Calculated properties

TiAl (P4/mmm), randomly placed Al vacancies, 11.8 per 100 lattice sites, or 24% of the Al sites by r2SCAN on PBEsol geometries (remark: the lattice partly rebuilt itself on relaxing; a cell changed shape, which a film might not allow) -> density of states at the Fermi level 0.86 states/(eV atom)
β-Si3N4 (P63/m), B on Si's site next to B on Si's site, charge -1, spin 1/2, about Cs symmetry, nucleus: N with 1 B at 1.60 Å and 2 Si at 1.73 Å, 2.7 Å from the atom with the most spin, mean of 2 alike by hybrid DFT (HSE06) -> ¹⁴N Fermi contact hyperfine constant 3.04 MHz, nitrogen-14 anisotropic hyperfine parameter (A∥ − a)/2 1.01 MHz, quadrupolar coupling constant CQ for nitrogen-14 -2.66 MHz, η_EFG 0.42, spin-up minus spin-down electron count in the atom's Voronoi cell 0.015 electrons, site-projected net spin of s character (PAW sphere) 0.001 electrons
(101)-oriented alpha-cristobalite SiO2 with 4.9 Q3 Si-OH surface sites per nm², band of the rock of CH3 bonded to C (mixed with the rock of CH2 bonded to C and N; the 3rd highest in wavenumber of 3 such; one mode per cell) at the reacting site after the step O-H* + Hf(NEtMe)4 → O-Hf(NEtMe)3* + HNEtMe, 1.6 nm² surface cell by r2SCAN+rVV10 (remark: such values missed their lab check in r2SCAN+rVV10; the product may have lower forms) -> harmonic vibrational frequency 795 cm^-1, harmonic wavenumber ν̃ of the deuterated analogue (D instead of H) 588 cm^-1
an isolated pair of neutral Al and Zn atoms, lowest electronic state found, head-on collision, by centre-of-mass energy by scalar-relativistic MP2 (remark: not checked against measurements) -> classical turning point at 1 eV 1.990 Å, classical turning point at 3 eV 1.774 Å, classical turning point at 10 eV 1.466 Å, classical turning point at 30 eV 1.165 Å, classical turning point at 100 eV 0.890 Å, classical turning point at 300 eV 0.680 Å
Al3Ir (P6_3/mmc, hexagonal) by r2SCAN+rVV10//rev-vdW-DF2 -> ΔfH at T = 298 K within the harmonic approximation -0.718 eV per atom
isolated slab with 6 metal-atom layers built from bulk P42/nmc HfO2 in the (101) orientation, indexed on a 3.6 × 3.6 × 5.2 Å cell, bare, doped with 1 Ta for Hf and 1 N for O per 45 Å² cell, dopants in the middle layers by LDA on r2SCAN+rVV10 geometries (remark: not checked against measurements; the doped film is only metastable) -> solution energy (taking up monoclinic TaON and giving off monoclinic HfO2) 0.746 eV per Ta, magnitude of the doping-induced change in the vacuum-level step 0.02 eV
SiCH3* + H* → CH4* + Si* on the Si-terminated IrSi(011) surface (b < a < c) by optB88-vdW//rev-vdW-DF2 (remark: the same calculation in rev-vdW-DF2 missed its lab check) -> activation energy relative to the separately adsorbed reactants 1.82 eV
antipolar orthorhombic (Pbca) ZrO2 with Si on 6.25% of the cation sites, clamped to the polar phase's (001) plane at +3% biaxial strain, in its own lowest orientation, one quasi-random Zr30Si2O64 cell by DFT (PBEsol) (remark: not checked against measurements) -> relative energy ΔE (vs. monoclinic film) 123.8 meV per formula unit
gaseous TeOCl⁻, singlet, anion of: chlorooxotellurium by B2GP-PLYP-D3(BJ)//ωB97X-D3(BJ) (remark: a ground state's spin is unsure) -> E(triplet) − E(singlet) 0.05 eV
am-InGaZnO4, Ga atom (bonded to 4 O; 3.83 Å from the defect) at an O vacancy (charge +2; the missing O was bonded to 2 Ga and 1 Zn; nearest metals Ga at 2.3 Å, Zn at 2.6 Å, Ga at 3.0 Å, Ga at 3.4 Å and Zn at 3.4 Å) by LAK on r2SCAN geometries (remark: such values missed their lab check; a learned potential made the glass) -> gallium-71 quadrupolar coupling C_Q 12.2 MHz
the reaction PF3* → PF2* + F* on Al/Ir-terminated IrAl(110) by harmonic transition-state theory on r2SCAN+rVV10//rev-vdW-DF2 (remark: the same calculation in rev-vdW-DF2 missed its lab check on barriers; no saddle, as the path falls straight to the products) -> 200 °C forward rate constant, log10(k/s⁻¹) 8.6, 300 °C forward rate constant, log10(k/s⁻¹) 9.3, 400 °C forward rate constant, log10(k/s⁻¹) 9.8, log10(k_rev/s⁻¹) at 300 °C, per site at unit coverages 8.9, log10 of the reaction probability per incident gas molecule at 300 °C 0.0
V_N defect in the interface region of Al2O3 on GaN(0001), 0.9-Å depth in GaN relative to interface 2, (000-1) (N-polar) GaN face adjoining Al2O3, bonded to 1 Al plus 3 Ga atoms by TASK (remark: one site in one model; not converged with the cell's size; the same calculation in HSE06 missed its lab check) -> thermodynamic charge-state transition energy (+3/+1) from the valence band top of GaN 0.27 eV